Computed values

Calculations on the gas-phase electron-impact dissociative ionization NbCl5(NH3) + e⁻ → Cl⁺ + NbCl4(NH3) + 2e⁻ with PBE0-D3(BJ)//ωB97X-D3(BJ) (remark: not checked against measurements) yield a thermodynamic energy threshold E_thr at 0 K of 15.94 eV.
With DLPNO-CCSD(T)/CBS//B3LYP-D4 plus ωB97M-V/SMD solvation, we obtain for the aqueous Si(OSiH3)(OH)2-OSiH3 + HF reaction (Si–O cleavage, SiO2 cluster model) (1 further explicit water, etchant at 1 mol/L, associative path) (remark: this method missed its lab check) an activation free energy at 25 °C (largest rise from the reactants or any earlier minimum) of 88.5 kJ/mol and a log10 of the pseudo-first-order Eyring rate constant per bond in s⁻¹ at 25 °C and 1 mol/L etchant of -2.7.
With transition-state theory with Eckart tunneling on PBE0-D3(BJ)//ωB97X-D3(BJ), we obtain for the gas-phase reaction Mo(N(CH3)2)4 + cyclo[CH2SiH2CH2SiH2] → Mo(CH2SiH2CH2SiH2N(CH3)2)(N(CH3)2)3 (second reactant: a molecular model of a carbosilane ring of two Si; surface modeled: a low-k organosilicate) (remark: not checked against measurements; another of the model's groups binds in the highest saddle, which may lie too low) a log₁₀ of the rate coefficient in cm³ molecule⁻¹ s⁻¹ at 100 °C in the high-pressure limit of -25.5, a log₁₀ of the rate coefficient in cm³ molecule⁻¹ s⁻¹ at 200 °C in the high-pressure limit of -23.6, a log₁₀ of the rate coefficient in cm³ molecule⁻¹ s⁻¹ at 300 °C in the high-pressure limit of -22.3 and a log₁₀ of the rate coefficient in cm³ molecule⁻¹ s⁻¹ at 400 °C in the high-pressure limit of -21.3.
With PBE0-D3(BJ)//ωB97X-D3(BJ), we obtain for gaseous MoCp(OH)2 (name: (cyclopentadienyl)dihydroxomolybdenum) (remark: not checked against measurements; a ground state's spin is unsure) a vertical ionization energy of 6.28 eV, a first adiabatic ionization energy of 6.24 eV, a vertical electron affinity of 0.04 eV and an electron affinity (adiabatic) of 0.81 eV.
Calculations on Zn at the Σ3(111)[1-10] symmetric tilt CTB of fcc Cu (replacing Cu, 1.51 solute atoms per nm²) with PBEsol + Landauer transport (remark: the same calculation in r2SCAN missed its lab check on pure metals' clean boundaries; the solute hardly binds there; the solute's site lies off the boundary plane; may not be converged) yield a change in specific resistance relative to the clean grain boundary of -0.006 fΩ m², an areal resistance of 0.0207 fΩ m², a mean electron reflection probability of 2.25 % and a G/A (Landauer) of 1.089 ×10¹⁵ S/m².
With PBEsol (partly with r2SCAN force constants) + T-matrix and Boltzmann transport, we obtain for a Cd dopant on a Si site (Cd_Si) in 4H-SiC (4H structure, h site of the Si sublattice, defect charge -2, 1 × 10^20 defects per cm³, scattering by free carriers omitted, mean over directions) (remark: the same calculation in r2SCAN missed its lab check on dopants that give free carriers; the defect's scattering is probably a little low; from a small supercell, whose images affect the defect strongly) a κL at 200 K of 227 W m-1 K-1, a κL at 400 K of 117 W m-1 K-1 and a κL at 600 K of 82.3 W m-1 K-1.
With CCSD(T)//ωB97X-D3(BJ), we obtain for dissociative ionization of gaseous SiH(OH) by electron impact to give SiH + OH⁺ + 2 e⁻ (remark: not checked against measurements) a thermodynamic energy threshold E_thr at 0 K of 18.05 eV.
With ωB97M-V//r2SCAN+rVV10, we obtain for the reaction O-H* + CoCp(CO)2 → O-Co(CO)2* + CpH (CoCp(CO)2 = dicarbonyl(cyclopentadienyl)cobalt) on OH-terminated amorphous SiO2 (4.1 OH nm⁻²) (slab cell with a surface area of 1.45 nm²) (remark: r2SCAN+rVV10 missed its lab check on barriers; a lower path may exist; one patch of a glass that a learned potential made; other bonds change too; the slab has a lower form) an Ea from the adsorbed state of 2.04 eV and a ΔE‡ relative to the separated reactants of 1.05 eV.